Within ωB97M-V//ωB97X-D3(BJ), the gas-phase dissociation PO(OH)2 → PO(OH) + OH (remark: not checked against measurements) is found to have a 0 K bond dissociation energy of 2.25 eV. the gas-phase bond fission of InF(OH) yielding In(OH) + F was studied in r2SCAN-D4//ωB97X-D3(BJ) (remark: not checked against measurements), where its 0 K bond dissociation energy equals 3.06 eV. the gas-phase dissociation SnMeEt → SnMe + C2H5 was studied in B2GP-PLYP-D3(BJ)//ωB97X-D3(BJ) (remark: not checked against measurements), where its 0 K bond dissociation energy equals 2.15 eV. Within r2SCAN-D4//ωB97X-D3(BJ), the gas-phase bond fission of IrO₂(OH) yielding IrO(OH) + O (remark: not checked against measurements) is found to have a 0 K bond dissociation energy of 5.00 eV.